First-principles data

Compound; Symmetry; Case; Theory; Remark; Result
wurtzite-type ZnO with lithium substituted on 4.17% and aluminum on 4.17% of the cation sites; -; stress-free, single Zn44Li2Al2O48 special quasirandom structure, lowest-barrier path found without constraints for polarization reversal in 48 formula units; DFT-PBEsol; not checked against measurements; transition-state energy for polarization switching, relative to the initial polar state 54.0 meV per formula unit
the aqueous cleavage of the Si-O bond of Si(OH)2-O in the ring Si(OH)2O(SiH2O)4 (a cluster model of SiO2) by HF2⁻; -; 3 further explicit waters, etchant at 1 mol/L, associative path; LC-ωPBE-D3(BJ)/SMD//B3LYP-D4; "this method missed its lab check; no saddle was found, so a constrained structure stands in for it"; relative Gibbs energy of TS2 (Si-O cleavage and H transfer, 25 °C, separated reactants = 0) 45.7 kJ/mol
monoclinic hafnium oxide; -; Nb_Hf–Y_Hf pair, charge +1, spin 1/2, about C1 symmetry, nucleus: Y with 7 O at 2.16 to 2.37 Å, part of the defect, 2.37 Å from the atom with the most spin; DFT-HSE06; -; "local spin population from Voronoi analysis -0.004 electrons; PAW-sphere s spin population of the atom -0.001 electrons; site-projected net spin of p character (PAW sphere) -0.003 electrons; d-projected spin magnetization within the atom's PAW sphere -0.006 electrons"
a 4-atom Mn cluster on Ru(0001), with a quarter layer of O in hcp hollows (2×2); -; unreacted with the surface; r²SCAN+rVV10; "this method missed its lab check; a larger cell may hold a lower, longer shape; rests on an intact structure that is metastable against reacting with the surface; the slab's magnetism may be an artefact"; heaped or upright minus flat-lying energy difference 1.42 eV
m-HfO2(010) sandwiched by Mo(110) electrodes; -; "O atom (bonded to 4 Hf at 2.10 to 2.33 Å; 2.4 Å from the defect's centre; 4.1 Å into the monoclinic HfO2(010) from the electrode's outer plane) at H on O's site (1.8 Å into the monoclinic HfO2(010) from the electrode's outer plane) in a stack"; LAK ΔSCF on r²SCAN geometries; "atoms' shifts narrowly missed their lab check; one small model of the interface; atoms move off their sites"; ΔBE (O 1s, same atom, with defect minus without) -0.13 eV
transition-state structure for F diffusing into ZrSi2(021) (Si termination); -; axes c < a < b, the most weakly bound atom of an adsorbed layer of 9.8 F atoms/nm² (6 per cell), with the others left on the surface, between its most stable site up to 2.58 Å deep and that 2.58 to 5.16 Å deep; rev-vdW-DF2; the saddle leads to a state with another adatom moved; "lower of the two F vibrational frequencies perpendicular to the path (host atoms fixed) 213 1/cm; higher of the two F vibrational frequencies perpendicular to the path (host atoms fixed) 407 1/cm"
a Si dangling bond (backed by two Si and one O) with added O near the interface of HfO2/SiO2 on Si(001); -; 0.6 Å into the Si from interface 1, the upper (001) face of Si against SiO2; DFT-r2SCAN; "one site in one model; the site was built around H, so may be tight; a lower structure may be missing; the passivant also bonds to other atoms; the defect moves or rebonds away from this site; not checked against measurements"; "binding energy E_b referenced to an isolated O atom, positive for a bound state, with the defect charge unchanged at +1 7.00 eV; energy required to remove O as a free atom with E_F at the top of the Si valence band 7.00 eV; oxygen binding energy referenced to the free atom for a Fermi level in the middle of the silicon band gap (positive when bound) 6.74 eV"
surface reaction SiH2I2_ad → SiH2I_ad + I_ad on Si-terminated MoSi2(112) (tetragonal phase) in the presence of 8.1 coadsorbed Cl per nm²; -; simulation cell of 1.24 nm² in the surface plane; optB88-vdW//rev-vdW-DF2; "the same calculation in rev-vdW-DF2 missed its lab check on clean surfaces' barriers; the surface itself rearranges; the layer rearranges into a higher form than its reference, and a lower one may exist; the layer rearranges into a lower form than its reference; the layer has a lower arrangement that the search missed; may include a further rebuilding of the surface; the barrier may be too low, as DFT didn't follow the whole path"; E_a of the reverse step, with the products adsorbed apart as the reference 1.04 eV
amorphous Ga-Zn oxide (Ga:Zn = 1:5); -; "Zn atom (bonded to 4 O; 3.41 Å from the defect) at interstitial H (charge +1; as a hydroxyl; nearest metals Zn at 2.5 Å, Ga at 2.5 Å, Zn at 2.5 Å, Zn at 2.6 Å and Zn at 2.7 Å)"; LAK on r²SCAN geometries; "such values missed their lab check; a learned potential made the glass"; electric quadrupole interaction constant C_Q(⁶⁷Zn) 50.4 MHz
reaction TiI4* + H* → TiI3* + HI* on Al-terminated γ-TiAl(110) precovered with 8.8 H per nm²; -; simulation cell of 1.37 nm² in the surface plane; harmonic transition-state theory on r²SCAN+rVV10//rev-vdW-DF2; "the same calculation in rev-vdW-DF2 missed its lab check on clean surfaces' barriers; the energy of spin polarization is rev-vdW-DF2's; the barrier may be too high, as the path starts above the reactants' lowest state; the layer rearranges into a higher form than its reference, and a lower one may exist; the path's real top is probably higher; only an estimate, as no saddle converged; the slab's lower magnetic state isn't used; may be too fast, as any rise to the separated fragments isn't counted"; "log10 of the forward rate constant in s⁻¹ at 200 °C, per site at unit coverages -16.9; log10 of the forward rate constant in s⁻¹ at 300 °C, per site at unit coverages -11.6; log10 of the forward rate constant in s⁻¹ at 400 °C, per site at unit coverages -7.8"
amorphous oxide of Ga and Zn in the atomic ratio 5:1; -; Ga atom (bonded to 4 O at 1.81 to 1.88 Å) (the 3rd highest in coupling of 3 such), pristine, quenched model 5; r²SCAN with semicore states; "such values missed their lab check; a learned potential made the glass"; ⁷¹Ga quadrupole coupling C_Q (eQV_zz/h) 17.7 MHz
aluminum nitride; -; Ge_Al–V_N pair, q = -1, S = 1/2, approximate Cs symmetry; DFT-HSE06; this charge is never the stable one; "spin population summed over all Al atoms 0.60 electrons; spin population summed over all Ge atoms 0.10 electrons; spin population summed over all N atoms 0.30 electrons"
reaction MoO2Br2(g) + 5/3 BH3(g) → Mo(s) + 2/3 BBr3(g) + BH2OH(g) + H2O(g); -; -; ωB97M-V with measured sublimation enthalpies; this method missed its lab check; ΔH_r at 298 K -3.79 eV
non-crystalline Nb2O5; -; reaction Nb-O + NH3 → Nb-NH2 + H-O of one molecule with one Nb-O bond, for one representative 2 Å Nb–O bond, attacked Nb coordinated by 6 O, leaving O by 2 Nb, Nb–O–Nb angle 148°; PBE0-D3(BJ) on r²SCAN+rVV10 geometries; "barely checked against measurements; a learned potential made the glass; other bonds change too; probably about 0.2 eV too low, to judge by coupled cluster on molecules; the search is unsure in glasses with a metal; the attacked bond doesn't fully break"; relative TS energy ΔE_TS (w.r.t. the gas-phase reactant and guest-free glass) 1.53 eV
β-silicon nitride; P63/m; Tc_Si defect, charge -2, spin 1/2, about C1 symmetry, nucleus: Si with 4 N at 1.65 to 1.78 Å, 2.6 Å from the atom with the most spin; DD-PBE0 on HSE06 geometries; -; local spin population from Voronoi analysis -0.005 electrons
cubic yttrium oxide; Ia-3; Al_Y–V_O pair, charge +1, spin 1/2, on the Y site with 6 O at a mean 2.28 Å, about C1 symmetry, nucleus: O with 1 Al at 1.87 Å and 3 Y at 2.37 to 2.53 Å, 2.37 Å from the atom with the most spin; PBEsol on HSE06 geometries; -; "¹⁷O isotropic hyperfine coupling constant -15.8 MHz; electron–nuclear dipolar coupling constant T for ¹⁷O (A∥ = A_iso + 2T) -1.70 MHz; nuclear quadrupole coupling constant of ¹⁷O -2.40 MHz; local spin population from Voronoi analysis 0.037 electrons"